With rev-vdW-DF2, we obtain for F absorbed interstitially just beneath the CoSi(100) surface with Co/Si termination (least strongly bound atom of the F adlayer (5.1 nm⁻², 4 per cell), lowest-energy site at a depth of up to 2.15 Å, other adatoms remaining on the surface) a lowest of the three vibrational frequencies of F (host atoms fixed) of 235 1/cm, a middle of the three vibrational frequencies of F (host atoms fixed) of 364 1/cm and a F vib. freq. (fixed host, max. of 3 modes) of 395 1/cm.